First-principles data

Co(MeCp)2 adsorbed on α-cristobalite SiO2(101) with 4.9 single silanols per nm², coverage 0.61 per nm², intact
functional: rev-vdW-DF2//r²SCAN+rVV10
remark: the same calculation in r2SCAN+rVV10 missed its lab check
E_slab+ads − E_slab − E_ads,free: -0.66 eV

SiH4 adsorbed on Si(111), with one OH on each top Si atom, coverage 0.87 per nm², intact
functional: ωB97M-V//r²SCAN+rVV10
remark: not checked against measurements; an idealized termination
E_slab+ads − E_slab − E_ads,free: -0.21 eV

hydroxylated α-Al2O3(0001) (15.3 bridging OH per nm²) with adsorbed MoCl5, coverage 0.73 per nm², intact
functional: rev-vdW-DF2//r²SCAN+rVV10
remark: not checked against measurements; at best metastable, as a reacted form is lower in r2SCAN+rVV10; a bond of the surface opens
E_slab+ads − E_slab − E_ads,free: -0.97 eV

Si(OEt)4 adsorbed on chlorinated monoclinic HfO2(-111), with 2.3 terminal Cl and 6.9 bridging Cl per nm², coverage 0.76 per nm², intact
functional: RPBE-D3//r²SCAN+rVV10
remark: not checked against measurements
E_slab+ads − E_slab − E_ads,free: -0.70 eV